First-principles data

Within SevenNet-l3i5 (machine-learned potential), Mg$_{2}$Cd$_{2}$Zn$_{2}$S$_{5}$O [Cm] is found to have a bulk elastic modulus of 61 GPa.